DFT results

Within DFT-HSE06, monoclinic Mg₂ZnCd₃Se₃Te₃ (space group No. 8) is found to have a lattice constant a of 7.617 Å, a lattice constant b of 13.20 Å, a lattice constant c of 7.654 Å, a density of 4.900 g/cm³, a mean distance to the nearest neighbour of 2.646 Å and a β of the conventional cell of 109.4 °. Within r2SCAN+D3(BJ), monoclinic Hf₃S₂Se₂Te₂ (space group No. 12) is found to have a lattice constant a of 14.96 Å, a lattice constant b of 3.772 Å, a lattice constant c of 8.967 Å, a density of 6.960 g/cm³, a mean distance to the nearest neighbour of 2.641 Å and a β of the conventional cell of 107.3 °.